When Sr₅Ga₂ in C2/c is calculated with DFT-HSE06, the calculated E_gap is 0.00 eV.

When B₄P₃N in Imm2 is calculated with DFT-HSE06, the calculated E_gap is 0.86 eV.

We ran optB86b-vdW+U+SOC on a two-dimensional structure of UO₂Cl and found that its calculated E_gap is 2.05 eV.

When Ba₂Mg₂BiAsH₂ in P2₁/m is calculated with DFT-PBEsol, the calculated E_gap is 0.81 eV.

We ran r²SCAN+SOC on Pd₈AuIn₂(010) in Immm (10.6 Å thick film) and found that its calculated E_gap is 0.00 eV.

We ran HISS+SOC on zircon-type BiVO₄(100) (7.3 Å thick film) and found that its calculated E_gap is 4.65 eV.

When CoIr₃Sb₄P₄ in P1 is calculated with DFT-HSE06, the calculated E_gap is 1.08 eV.

We ran DFT-HSE06 on BaCu₄As₂(101̄0) in R3̄m (3.6 Å thick film) and found that its calculated E_gap is 0.00 eV.

When Sc₆SnGeS₄ in C2/m is calculated with DFT-HSE06, the calculated E_gap is 0.00 eV.

When the (11-20) surface of Ba2NH in P-3m1 (5.8 Å film) is calculated with DFT (LDA), the calculated E_gap is 0.64 eV.

When InAl₂As₃(010) in Cc (18.5 Å thick film) is calculated with DFT-HSE06, the calculated E_gap is 1.68 eV.

We ran HISS on the (0001) surface of Ag3Te in P63/mmc (9.5 Å film) and found that its calculated E_gap is 0.00 eV.

When InGa₄P₂Sb₃(112̄0) in R3m (8.4 Å thick film) is calculated with DFT-PBEsol, the calculated E_gap is 0.76 eV.

When W₂Mo₈Cr(100) in C2/m (15.3 Å thick film) is calculated with DFT-HSE06, the calculated E_gap is 0.00 eV.

We ran DFT-HSE06 on Sc₃CuZn₃Si₂(101̄0) in P6̄2m (16.6 Å thick film) and found that its calculated E_gap is 0.00 eV.

When InSbS₃ in Cm is calculated with HSE06+D3(BJ), the calculated E_gap is 1.18 eV.

We ran DFT-r2SCAN on CsAuSe₃(110) in C2/c (11.0 Å thick film) and found that its calculated E_gap is 1.64 eV.

We ran HSE12 on Sr₂Ca₂Zn₃ in R3̄m and found that its calculated E_gap is 0.00 eV.

We ran HSE03 on the (010) surface of InAlTe3 in P21/c (12.2 Å film) and found that its calculated E_gap is 1.41 eV.

When VSe2 in Cmce is calculated with HSE06+D3(BJ) (remark: doubtful), the calculated E_gap is 0.37 eV.

We ran DFT-HSE06 on PbTe₂(001) in Pnnm (9.5 Å thick film) and found that its calculated E_gap is 1.02 eV.

When Sc₃Se₂S(001) in Immm (22.8 Å thick film) is calculated with HISS, the calculated E_gap is 0.00 eV.

When Ti₅Pd(110) in P4/mmm (6.1 Å thick film) is calculated with DFT-PBEsol, the calculated E_gap is 0.00 eV.

When the (10-10) surface of SnAs in P63/mmc (13.7 Å film) is calculated with DFT-HSE06, the calculated E_gap is 0.00 eV.

When a thin film exposing the (001) face of YMnGe (ca. 14 Å thick, in the ordered crystal's own setting, outermost Y sites occupied by La) is calculated with DFT-HSE06, the calculated E_gap is 0.00 eV.

We ran DFT-r2SCAN on a thin film exposing the (001) face of Ir₆NiGa₅ (film thickness ~13 Å, {110}-oriented with respect to the parent cubic axes, Al in place of the outermost Ga) and found that its calculated E_gap is 0.00 eV.

We ran DFT (LDA) on vacancy-ordered double perovskite Cs₂SnBr₆(111) in Fm3̄m (6.2 Å thick film) and found that its calculated E_gap is 1.69 eV.

When Cu₂Co₈Ni in C2/m is calculated with DFT-PBEsol, the calculated E_gap is 0.00 eV.

We ran DFT-r2SCAN on HfB(001) in Cmcm (8.0 Å thick film) and found that its calculated E_gap is 0.00 eV. As measured, bulk HfB (phase not stated) has a band gap of 0 eV (a metal, no gap).

When ScNb2B4 in Immm is calculated with optB88-vdW, the calculated E_gap is 0.00 eV.

We ran DFT-HSE06 on Sc₃Rh₂Ag(110) in P4/mmm (6.8 Å thick film) and found that its calculated E_gap is 0.00 eV.

We ran DFT-PBEsol on the (100) surface of BaAu2GaSi in P4/nmm (9.1 Å film) and found that its calculated E_gap is 0.00 eV.